Within DFT-r2SCAN, the neutral oxygen vacancy in lanthanum iron aluminum oxide (La2FeAlO6) in R-3, rhombohedral (calculated in a cell of 40 atoms) (remark: not the ground state) is found to have an average outward relaxation of the first-neighbor shell around the defect of 0.040 Å and a largest displacement magnitude among host-lattice atoms of 0.416 Å.
Within DFT-r2SCAN, a neutral Te vacancy (site 3 of 3) in Hg3Zn2Se2Te3 in Cm (30-atom cell) is found to have an average outward relaxation of the first-neighbor shell around the defect of -0.193 Å and a largest displacement magnitude among host-lattice atoms of 0.923 Å.
Within DFT-r2SCAN, the neutral indium vacancy (site 1 of 3) in indium gallium antimonide (In5GaSb6) in P1, triclinic (calculated in a cell of 36 atoms) is found to have an average outward relaxation of the first-neighbor shell around the defect of -0.395 Å and a largest displacement magnitude among host-lattice atoms of 0.491 Å.
Within DFT-r2SCAN, the neutral strontium vacancy in strontium ruthenium germanide (SrRuGe3) in P63/mmc, hexagonal (calculated in a cell of 30 atoms) is found to have an average outward relaxation of the first-neighbor shell around the defect of -0.165 Å and a largest displacement magnitude among host-lattice atoms of 0.198 Å.
Within DFT-r2SCAN, the neutral oxygen vacancy (site 2 of 2) in barium lanthanum oxide (Ba5LaO6) in C2/m, monoclinic (calculated in a cell of 36 atoms) is found to have an average outward relaxation of the first-neighbor shell around the defect of 0.088 Å and a largest displacement magnitude among host-lattice atoms of 0.117 Å.
Within DFT-PBEsol, a neutral Li-on-Sn antisite (site 1 of 2) in NaLiSn2Br6 in R3 (30-atom cell) is found to have an average outward relaxation of the first-neighbor shell around the defect of -0.066 Å and a largest displacement magnitude among host-lattice atoms of 0.351 Å.
Within DFT-r2SCAN, the neutral carbon vacancy (next to 4 Nb and 2 Ta) in tantalum niobium vanadium carbide (TaNb4VC3) in P1, triclinic (calculated in a cell of 36 atoms) is found to have an average outward relaxation of the first-neighbor shell around the defect of 0.003 Å and a largest displacement magnitude among host-lattice atoms of 0.213 Å.
The neutral tin vacancy (site 5 of 5) in Sn5Ge9Si2 in Cm, monoclinic (calculated in a cell of 48 atoms) was studied in DFT-r2SCAN, where its average outward relaxation of the first-neighbor shell around the defect equals -0.474 Å and its largest displacement magnitude among host-lattice atoms equals 0.495 Å.